Simulation summary

V_Mg^0 in MgCd2O3 (magnesium cadmium oxide) (space group P-3m1) (24-atom cell) was studied in revPBE+D3(BJ), where its net spin magnetisation per cell equals 2 μB and its maximum spin magnetic moment on a single atom equals 0.252 μB. Within rSCAN, W_Ta in ScTaO4 (scandium tantalum oxide) (space group Cmmm) (under -3% of biaxial strain in the (100) plane ({110} on the underlying tetragonal axes), 1 in 4) (remark: doubtful) is found to have a net spin magnetisation per cell of 1 μB and a maximum spin magnetic moment on a single atom of 0.754 μB. Within r2SCAN+D3(BJ), Ga_Zn in ZnSn3O4 (zinc tin oxide) (space group I4mm) (1 in 4) is found to have a net spin magnetisation per cell of 1 μB and a maximum spin magnetic moment on a single atom of 0.116 μB. V_Sc^0 (site 2 of 3) in Sc5In2N7 (scandium indium nitride) (space group C2/m) (42-atom cell) was studied in DFT-PBE (remark: doubtful: the moment doesn't fit the electron count, so bands are partly filled on this k-mesh), where its net spin magnetisation per cell equals 0.628 μB and its maximum spin magnetic moment on a single atom equals 0.052 μB. Within DFT-r2SCAN, V_K^0 in K2SbNbO6 (space group Pmm2) (40-atom cell) (remark: doubtful: the moment doesn't fit the electron count, so bands are partly filled on this k-mesh) is found to have a net spin magnetisation per cell of 0.697 μB and a maximum spin magnetic moment on a single atom of 0.051 μB. Within DFT-PBEsol, V_Se^0 in MnSe (manganese selenide) (space group P-3m1) (36-atom cell) is found to have a net spin magnetisation per cell of 0.000 μB and a maximum spin magnetic moment on a single atom of 4.016 μB. Si_P (next to 4 Ga) in Ga3AlP4 (gallium aluminum phosphide) (space group P-4m2) (1 in 16) was studied in DFT-PBE (remark: doubtful), where its net spin magnetisation per cell equals 0.256 μB and its maximum spin magnetic moment on a single atom equals 0.038 μB. As_Se in RbLuSe2 (rubidium lutetium selenide) (space group R-3m) (1 in 14) was studied in DFT-PBE, where its net spin magnetisation per cell equals 0.992 μB and its maximum spin magnetic moment on a single atom equals 0.253 μB. Within DFT-r2SCAN, Sr3Mg5AlSb6 (strontium magnesium aluminum antimonide) (space group C2/m) (close pair) (remark: doubtful) is found to have a net spin magnetisation per cell of 0.449 μB and a maximum spin magnetic moment on a single atom of 0.022 μB. V_C^0 (next to 3 C and 1 Si) in SiC3 (space group R3m) (under -0.75% of biaxial strain in the (0001) plane ({111} on the underlying cubic axes), 28-atom cell) was studied in PBE+D3 (remark: doubtful: the moment doesn't fit the electron count, so bands are partly filled on this k-mesh), where its net spin magnetisation per cell equals 0.707 μB and its maximum spin magnetic moment on a single atom equals 0.126 μB. Sb_Se (site 4 of 5) in W3MoS3Se5 (space group P3m1) (1 in 15) was studied in DFT-PBE (remark: doubtful), where its net spin magnetisation per cell equals 0.103 μB and its maximum spin magnetic moment on a single atom equals 0.032 μB. Within DFT-PBE, Cu_i^0 in wurtzite MgTe (space group P63mc) (under -0.75% of biaxial strain in the (0001) plane, 36-atom cell) (remark: doubtful: the moment doesn't fit the electron count, so bands are partly filled on this k-mesh) is found to have a net spin magnetisation per cell of 0.746 μB and a maximum spin magnetic moment on a single atom of 0.119 μB. S_Cl (next to 1 Mg and 2 Zn) in a sheet of Mg2ZnCl6 (magnesium zinc chloride) (1 in 18) was studied in DFT-PBE, where its net spin magnetisation per cell equals 1 μB and its maximum spin magnetic moment on a single atom equals 0.398 μB. Within MS2, Al_Mn^0 in MnAl2O4 spinel (28-atom cell) (remark: doubtful: the moment doesn't fit the electron count, so bands are partly filled on this k-mesh) is found to have a net spin magnetisation per cell of 4.972 μB and a maximum spin magnetic moment on a single atom of 4.366 μB. Sn_Bi in Li2NbBiO6 (lithium niobium bismuth oxide) (space group R3) (1 in 4) was studied in PBE+U (remark: doubtful), where its net spin magnetisation per cell equals 0.972 μB. Fe_W (next to 4 S and 2 Se) in W2S3Se (space group C2/m) (1 in 8) was studied in r2SCAN+rVV10, where its net spin magnetisation per cell equals 2.005 μB and its maximum spin magnetic moment on a single atom equals 2.331 μB.